## NiCu2Al in P2/m
DFT-PBE results
shortest distance from Ni to its first shell of neighbours: 2.515 Å
longest distance from Ni to its first shell of neighbours: 2.726 Å

## NiZnAl2 in P21/m
DFT-PBE results
shortest distance from Ni to its first shell of neighbours: 2.417 Å
longest distance from Ni to its first shell of neighbours: 2.924 Å

## AuNiPdSn in P3m1, -2.4% equibiaxial strain in (11-20)
DFT-PBEsol results
remark: doubtful
shortest distance from Ni to its first shell of neighbours: 2.477 Å

## Co3Ni2Si10 in C2/m
DFT-PBE results
shortest distance from Ni to its first shell of neighbours: 2.329 Å
longest distance from Ni to its first shell of neighbours: 2.367 Å

## Ni3Ag3Sn2 in Pm
DFT-PBE results
shortest distance from Ni to its first shell of neighbours: 2.539 Å
longest distance from Ni to its first shell of neighbours: 3.084 Å

## Ni8GeSi3 in Pm
DFT-PBE results
shortest distance from Ni to its first shell of neighbours: 2.289 Å
longest distance from Ni to its first shell of neighbours: 2.821 Å

## PtPd2NiGe4 in Pm
DFT-PBE results
shortest distance from Ni to its first shell of neighbours: 2.441 Å
longest distance from Ni to its first shell of neighbours: 2.551 Å

## FePtNi2 in P2/m
DFT-PBEsol results
shortest distance from Ni to its first shell of neighbours: 2.426 Å
longest distance from Ni to its first shell of neighbours: 2.648 Å

## PtNi3 in C2/m
DFT-PBE results
shortest distance from Ni to its first shell of neighbours: 2.440 Å
longest distance from Ni to its first shell of neighbours: 2.796 Å

## NiTi in P21/m
DFT-PBE results
shortest distance from Ni to its first shell of neighbours: 2.544 Å
longest distance from Ni to its first shell of neighbours: 2.927 Å

## Ru2IrNi in P2/m
DFT-PBEsol results
shortest distance from Ni to its first shell of neighbours: 2.619 Å
longest distance from Ni to its first shell of neighbours: 2.654 Å

## NiAl4 in C2/m
DFT (LDA) results
shortest distance from Ni to its first shell of neighbours: 2.472 Å
longest distance from Ni to its first shell of neighbours: 2.724 Å

## Ag5NiSn2 in Pm
DFT-PBEsol results
shortest distance from Ni to its first shell of neighbours: 2.706 Å
longest distance from Ni to its first shell of neighbours: 3.012 Å

## Pt3NiSi4 in Pm
DFT-PBE results
shortest distance from Ni to its first shell of neighbours: 2.364 Å
longest distance from Ni to its first shell of neighbours: 2.877 Å

## Ni5S8 in C2/m
DFT-PBE results
shortest distance from Ni to its first shell of neighbours: 2.220 Å
longest distance from Ni to its first shell of neighbours: 2.655 Å

## Ni3Sn2Bi2 in Cm
DFT-PBE results
shortest distance from Ni to its first shell of neighbours: 2.556 Å
longest distance from Ni to its first shell of neighbours: 3.191 Å